Computed values

Compound	Space group	Functional	Remark	Formation energy [eV per atom]	experimental value
RuIrO4	Cmmm	PBE	-	-0.9	-
Fe3CoB4	Pm	PET-OMat-S (machine-learned potential)	-	-0.4	-
rutile TiO2	P42/mnm	LAK	doubtful: it includes the strain energy of another functional's geometry	-3.4	formation enthalpy = -944 kJ/mol (rutile, 298 K)
rock-salt ZrN	Fm-3m	PBE	doubtful: it includes the strain energy of another functional's geometry	-1.8	formation enthalpy = -365.3 kJ/mol, or -1.893 eV/atom (fcc metal lattice, 298 K)
Hg2Y2Cs2Se3S3	Cm	MACE-MPA-0 (machine-learned potential)	-	-1.3	-
ordered Zr0.5Ti0.5Si	Pmc2_1	PBEsol	doubtful: it includes the strain energy of another functional's geometry	-0.9	-
In2PAs	Pmn21	PBE	-	-0.3	-
Na2Ag4S3	C2/m	PET-OMAD-S (machine-learned potential)	-	-0.4	-
PbSi5C6	Cm	rSCAN	doubtful: it includes the strain energy of another functional's geometry	0.1	-
Ni7PdGe4Si4	Pm	MACE-MPA-0 (machine-learned potential)	-	-0.4	-
VNbN2	Pmm2	PBEsol	-	-1.3	-
MnLaSi	P4/nmm	MACE-MPA-0 (machine-learned potential)	-	-0.5	-
MgSiO3	C2/m	LDA	doubtful: it includes the strain energy of another functional's geometry	-2.9	MgSiO3 (enstatite, Pbca): formation enthalpy = -1545 kJ/mol, or -3.2019 eV/atom (298 K)
TaSc3O7	C222_1	MACE-MPA-0+D3(BJ) (machine-learned potential)	-	-3.5	-
SnZnO3	C2/m	PBE	-	-1.5	-
SnGe2N4	Imma	PBEsol	doubtful	0.0	-